Calculated properties

BiZnInS4 (Imma) by r2SCAN -> highest LO frequency of the IR-active modes 329 cm⁻¹
ZnFeSnO4 (Imma) by r²SCAN+U and HSE06 -> highest LO frequency of the IR-active modes 662 cm⁻¹
barium tritelluride (P-421m) by r²SCAN and r²SCAN+rVV10 -> highest LO frequency of the IR-active modes 167 cm⁻¹
La13Gd3O24 (C2) by r²SCAN and HSE06 -> highest LO frequency of the IR-active modes 561 cm⁻¹
Ba2PO3N (Pnma) by r2SCAN -> highest LO frequency of the IR-active modes 1110 cm⁻¹
Ag2PdP2O7 (C2/c) by r2SCAN -> highest LO frequency of the IR-active modes 1183 cm⁻¹
rock-salt CaSe (Fm-3m) by r²SCAN and r²SCAN+rVV10 -> highest LO frequency of the IR-active modes 269 cm⁻¹; vs expt.: zone-centre LO phonon 220 cm⁻¹
BiMgO3 (R3) by r2SCAN -> highest LO frequency of the IR-active modes 612 cm⁻¹